Simulation summary

## Cu substituting for Co at the coincidence interface of Si-terminated CoSi2(111) with Ru(0001), most stable site, one solute atom per 0.86 nm², matched at 7:13 surface cells, rotated by 5.2°, Ru strained by 2% and 2%
r²SCAN results
remark: an idealized interface, with no sites tried inside the Ru
shortest Cu-Si distance from the solute: 2.53 Å
shortest Cu-Ru distance from the solute: 2.76 Å
Bader charge of the Cu solute: -0.15 e
Voronoi volume of the Cu solute: 14.2 Å³